When a phosphorus vacancy in ordered Ga$_{0.25}$Al$_{0.75}$P (space group P$\bar{4}$3m, no. 215) is calculated with r2SCAN with HSE06 band edges (remark: further charges may be stable), the unpaired electrons (charge +3) is 0.00, the unpaired electrons (charge +1) is 0.00, the unpaired electrons (charge 0) is 1 and the unpaired electrons (charge -1) is 0.00.